With N12, we obtain for the (100) surface of NbCoAl (space group Pnma) (12.1 Å film) a density of states within about 0.2 eV of the Fermi energy of 0.911 states/eV per atom. Calculations on the (100) surface of TiTaNb (space group I4mm) (6.5 Å film) with MGGAC (remark: doubtful: the cells may differ in a second way, such as a distortion that only some of them made, so their differences needn't come from the stated change) yield a density of states within about 0.2 eV of the Fermi energy of 1.087 states/eV per atom. With HSE06, we obtain for a (11-20)-oriented surface of hexagonal NbTa2ZrN4 (space group P-6m2) (6.0 Å thick film) a density of states within about 0.2 eV of the Fermi energy of 0.376 states/eV per atom. With r²SCAN+SOC, we obtain for tetragonal Au5Ta (space group P4/mmm) a density of states within about 0.2 eV of the Fermi energy of 0.452 states/eV per atom.